DFT results

compound, space group, functional, remark, result
NaSr3BiO6, R-3c, DFT (r2SCAN), without LO-TO splitting, highest zone-center phonon 597 cm⁻¹
NiAs-type NiBi, P63/mmc, DFT (r2SCAN), -, vibrational free energy (50 K) 21 meV/atom; vibrational free energy (100 K) 15 meV/atom; vibrational free energy (200 K) -11 meV/atom; vibrational free energy (298 K) -49 meV/atom; vibrational free energy (600 K) -209 meV/atom; vibrational free energy (1000 K) -482 meV/atom
Hf2AlN MAX phase, -, DFT (r2SCAN), -, "rms displacement at 298 K (Hf, c) 0.055 Å; rms displacement at 298 K (Hf, perpendicular to c) 0.052 Å; rms displacement at 298 K (Al, c) 0.060 Å; rms displacement at 298 K (Al, perpendicular to c) 0.099 Å; rms displacement at 298 K (N, c) 0.068 Å; rms displacement at 298 K (N, perpendicular to c) 0.060 Å"
tetragonal Ba4 Cu1 O12 W2 Y1, "P4/mmm, No. 123", DFT (r2SCAN), -, energy above hull 39 meV/atom; cohesive energy 6.17 eV/atom; density 7.25 g/cm³; formation energy with spin-orbit coupling -2.855 eV/atom